Computed values

1. ScAl₅N₆ (Cm, monoclinic), neutral nitrogen-site vacancy (site 1 of 6), pure-element reservoirs, 36-atom supercell: r²SCAN (remark: doubtful: it includes the strain energy of another functional's geometry) E_form 5.7 eV
2. Sb₂STe₂ (R3m, rhombohedral), neutral tellurium-site vacancy (3-fold site), pure-element reservoirs, 35-atom supercell: PBE (remark: doubtful: it includes the strain energy of another functional's geometry) E_form 1.0 eV
3. Zn₃SSe₂ (P3m1, trigonal), neutral selenium on the sulfur site, pure-element reservoirs, 24-atom supercell: revPBE+D3(BJ) (remark: doubtful: it includes the strain energy of another functional's geometry) E_form 0.3 eV
4. LiOH, neutral hydrogen-site vacancy in a sheet, pure-element reservoirs, 24-atom supercell: MACE-MPA-0+D3(BJ) (machine-learned potential) E_form 3.3 eV
5. TaSbO₅ (Pm, monoclinic), neutral antimony on the tantalum site, pure-element reservoirs, 28-atom supercell: PBE (remark: doubtful: it includes the strain energy of another functional's geometry) E_form 5.8 eV
6. ScVSi₂S₂ (P4mm, tetragonal), neutral sulfur-site vacancy (next to 4 Sc and 1 V), pure-element reservoirs, 24-atom supercell: revPBE (remark: doubtful: it includes the strain energy of another functional's geometry) E_form 2.4 eV
7. ordered W₀.₅Mo₀.₅Ru₃ (P6̄m2, hexagonal), neutral tungsten on the ruthenium site (site 1 of 2), pure-element reservoirs, 24-atom supercell: PBEsol E_form 0.4 eV
8. Zn₅SSe₂Te₂ (Cm, monoclinic), neutral selenium on the tellurium site (site 1 of 2), pure-element reservoirs, 30-atom supercell: PET-OMat-S (machine-learned potential) E_form -0.6 eV
9. ordered Zr₀.₅Ti₀.₅H (Pmmm, orthorhombic), neutral carbon in an interstitial position, pure-element reservoirs, 32-atom supercell: PBE (remark: doubtful: it includes the strain energy of another functional's geometry) E_form -0.3 eV
10. Hf₂Ti₂NbN₅ (R3m, rhombohedral), neutral hafnium on the niobium site, pure-element reservoirs, 40-atom supercell: PBEsol E_form -1.4 eV
11. GeIn3SbSe7 (P3m1), neutral Ge-on-In antisite (site 2 of 3), 36-atom cell, from the pure elements: PET-OMat-S (machine-learned potential) (remark: doubtful: it includes the strain energy of another functional's geometry) E_form 1.0 eV
12. Sc₂InGaO₆ (R3, rhombohedral), neutral oxygen interstitial, pure-element reservoirs, 40-atom supercell: MACE-MPA-0+D3(BJ) (machine-learned potential) E_form 1.4 eV
13. ScZnInO₄ (R3m, rhombohedral), neutral scandium-site vacancy, pure-element reservoirs, 28-atom supercell: LDA E_form 12.8 eV
14. Ba₂ZrTiO₆ (Fm3̄m, cubic), neutral barium interstitial, pure-element reservoirs, 30-atom supercell: r²SCAN (remark: doubtful: it includes the strain energy of another functional's geometry) E_form 11.6 eV
15. ordered Ge₀.₆Si₀.₄ (Cm, monoclinic), neutral silicon-site vacancy (site 3 of 4), 30-atom supercell, Si-rich conditions: PBEsol (remark: doubtful) E_form 2.9 eV
16. half-Heusler TaFeSb (F-43m), neutral Fe-on-Sb antisite, 24-atom cell, from the pure elements: LAK (remark: doubtful: it includes the strain energy of another functional's geometry) E_form 2.4 eV
17. AlBN₂ (P4̄m2, tetragonal), neutral nitrogen-site vacancy, referenced to the elemental phases, 64 atoms per supercell, biaxial ε∥ = -1.2% in (001): PBE (remark: doubtful: it includes the strain energy of another functional's geometry) E_form 3.8 eV
18. Ba₂LaCu₂TlO₇ (Pmm2, orthorhombic), neutral oxygen-site vacancy (site 1 of 4), pure-element reservoirs, 26-atom supercell: PBEsol E_form 2.9 eV
19. Sc₂InAl₂N₅ (Cm, monoclinic), neutral nitrogen-site vacancy (next to 2 Al, 2 In and 2 Sc), pure-element reservoirs, 30-atom supercell: SevenNet-l3i5 (machine-learned potential) E_form 2.3 eV
20. WNbSe₂Te₂ (P3m1, trigonal), neutral niobium on the tellurium site (next to 3 Nb), pure-element reservoirs, 24-atom supercell: PBE+D3(BJ) E_form 2.3 eV
21. SnSi3Ge4 (P3m1), neutral Ge vacancy (next to 1 Ge and 3 Sn), 32-atom cell, from the pure elements: PET-MAD-S 1.6 (machine-learned potential) E_form 1.0 eV
22. CsCl-type TiRu, neutral titanium on the ruthenium site, 32-atom supercell, Ti-rich conditions: PBEsol (remark: doubtful: it includes the strain energy of another functional's geometry) E_form 0.2 eV
23. calcite-type MgCO₃, neutral carbon interstitial, pure-element reservoirs, 30-atom supercell: MACE-MPA-0 (machine-learned potential) E_form 5.3 eV
24. L12 NiPt₃ (Pm3̄m, cubic), neutral nickel on the platinum site, 32-atom supercell, Pt-rich conditions: PET-OMat-S (machine-learned potential) E_form 0.3 eV